crystal; symmetry; case; theory; remark; result
ordered MoS₀.₅Se₁.₅; P3̄m1; (0001)-plane biaxial strain: -0.8%; GFN1-xTB (tight binding); doubtful: it relaxed to a cell whose proportions differ from the given one's by over 8%; volume 19 Å³ per atom
LaSi₄Ti₃; Pm; (010)-plane biaxial strain: -1.2%; DFT (r2SCAN); -; "density of states within about 0.2 eV of the Fermi level 0.550 states/eV per atom; energy relative to the unstrained cell 3.447 meV/atom; mean in-plane stress, positive in tension -2.356 GPa"